First-principles data

Formula, Space group, System, Theory, Remark, Nearest-neighbor Ge–Si distance [Å], Separation of germanium from its 2nd nearest neighbouring silicon atom [Å], Ge–Si distance (3rd nearest Si atom) [Å], Separation between germanium and its 4th closest neighboring silicon atom [Å]
4H-SiC, #186, "Ge incorporated on the C sublattice (GeC), 4H phase, h site of the C sublattice, +2 charge state, spin moment 2 μB", HSE06, "its small supercell probably lowers the symmetry; rough, as its electronic state depends on the k-points", 2.18, 2.23, 2.24, 2.28